G0W0 from r²SCAN + r²SCAN+rVV10 relaxation energies gives a substitutional strontium impurity at the germanium site in cristobalite-like GeSe$_{2}$ (space group I$\bar{4}$2d) (remark: a charge may not be stable; not converged with the cell's size; not checked against measurements) a transition level above valence band (+2/+1) of 0.50 eV and a transition level above valence band (+1/0) of 0.57 eV.